Calculated properties

crystal, space group, functional, result
InGa5AsSb5, P3m1, optB88-vdW, theoretical E_LUMO − E_HOMO 0.000 eV
Ba2O9V3, P21, M08-SO, theoretical E_LUMO − E_HOMO 6.940 eV; highest spin moment of any atom 1.072 μ_B